First-principles data

reaction CuH* + H* → Cu* + H2* on Al-terminated θ-CuAl2(001) by harmonic transition-state theory on rev-vdW-DF2 (remark: this method missed its lab check on barriers; the saddle is only one stage's, and another may be higher; a lower minimum lies just before the saddle; DFT didn't follow the whole path) -> common logarithm of the rate constant of the forward reaction in s⁻¹ per site, at 200 °C and unit coverages 6.7, common logarithm of the rate constant of the forward reaction in s⁻¹ per site, at 300 °C and unit coverages 7.9, common logarithm of the rate constant of the forward reaction in s⁻¹ per site, at 400 °C and unit coverages 8.7
bond-breaking step that turns adsorbed CH2OH into adsorbed CHOH plus hydrogen adatom on Al/Ir-terminated IrAl(110) by harmonic transition-state theory on r²SCAN+rVV10//rev-vdW-DF2 (remark: the same calculation in rev-vdW-DF2 missed its lab check on barriers) -> log10(k_f/s⁻¹) at 200 °C 8.2, log10(k_f/s⁻¹) at 300 °C 9.0, log10(k_f/s⁻¹) at 400 °C 9.6, log10 of the reverse reaction rate per site in s⁻¹ at unit coverages and 300 °C 4.1
CH3N(C)CHCH2N(CH2)CH2* dissociation into CH3N(C)CHCH2* and CH2NCH2* on the Al/Co-terminated CoAl(110) surface by harmonic transition-state theory on rev-vdW-DF2 (remark: this method missed its lab check on barriers) -> log10(k_f/s⁻¹) at 200 °C 4.0, log10(k_f/s⁻¹) at 300 °C 5.7, log10(k_f/s⁻¹) at 400 °C 6.9, log10 of the reverse reaction rate per site in s⁻¹ at unit coverages and 300 °C -1.0
reaction MoCp(CO)2(NO)* + O* → MoCp(CO)(NO)* + CO2* on Mo(111) by harmonic transition-state theory on RPBE//rev-vdW-DF2 (remark: a much lower path may exist; only an estimate, as no saddle converged) -> common logarithm of the rate constant of the forward reaction in s⁻¹ per site, at 200 °C and unit coverages -16.0, common logarithm of the rate constant of the forward reaction in s⁻¹ per site, at 300 °C and unit coverages -11.0, common logarithm of the rate constant of the forward reaction in s⁻¹ per site, at 400 °C and unit coverages -7.5, log10 of the reverse reaction rate per site in s⁻¹ at unit coverages and 300 °C -13.6